DFT results

| formula | symmetry | theory | shear modulus [GPa] | Young's modulus [GPa] | Poisson ratio | density [g/cm³] | hydrostatic bulk modulus [GPa] | universal anisotropy index |
|---|---|---|---|---|---|---|---|---|
| Mn4Zr3Si4 | #71 | r2SCAN | 98.5 | 234 | 0.19 | 5.87 | 124 | 0.17 |